Simulation summary

crystal & symmetry & case & experiment & theory & remark & E$_{form}$ [eV per atom] \\
\hline
In2Ga3P5 & R3m & - & - & DFT (LDA) & doubtful: it includes the strain energy of another functional's geometry & -0.3 \\
Cu2Ag2In3Sn & Pmm2 & - & - & DFT-PBE & - & 0.0 \\
SnGeSb$_{4}$Te$_{8}$ & P2/m, #10 & - & - & rev-vdW-DF2 & - & -0.1 \\
cobalt monoselenide & P6$_{3}$/mmc, #194 & - & formation enthalpy -14.6 kcal/mol (298 K) & SevenNet-l3i5 (machine-learned potential) & - & -0.2 \\
mixed-valence perovskite CsAuBr3 & - & - & - & DFT-PBEsol & - & -1.1 \\
Cd$_{3}$Zn$_{3}$Se$_{3}$TeS$_{2}$ & Cm, #8 & - & - & DFT-PBE & doubtful: it includes the strain energy of another functional's geometry & -0.6 \\
WMo$_{3}$Se$_{6}$Te$_{2}$ & Pm, #6 & - & - & DFT (LDA) & doubtful: it includes the strain energy of another functional's geometry & -0.6 \\
In$_{2}$PO$_{5}$ & P-1, #2 & - & - & DFT-PBE & doubtful: it includes the strain energy of another functional's geometry & -1.8 \\
NbW$_{3}$S$_{4}$Se$_{4}$ & - & two-dimensional structure & - & DFT (r2SCAN) & - & -0.8 \\
titanium(IV) oxide & P3$_{2}$21, #154 & - & TiO2 (phase not stated): formation enthalpy -939.7 kJ/mol (298.15 K) & DFT (r2SCAN) & - & -3.2 \\
Zr$_{2}$SiGeO$_{8}$ & Pmmm, #47 & - & - & SevenNet-0 (machine-learned potential) & - & -2.5 \\
TaGa3 & I4/mmm & - & - & DFT (r2SCAN) & doubtful: it includes the strain energy of another functional's geometry & -0.2 \\